compound; case; theory; remark; log10 of the reaction probability at 250 °C
TiN (100), bare; "reaction [C5H7O2]* + Mo(C6H6)2 → [C5H7O2]Mo(C6H6)* + C6H6 at a full inhibitor layer of acetylacetone (enol) (bound by Hacac → C5H7O2* + ½ H2; 3.4 per nm²), 1.78 nm² periodic slab, gas held at 10 Pa"; transition-state theory on rev-vdW-DF2//r2SCAN+rVV10; "not checked against measurements; a higher saddle may lie on the way; a spectator ligand has slipped on or left its metal; a structure isn't fully relaxed; an unconfirmed saddle; with estimated vibrations"; -38.7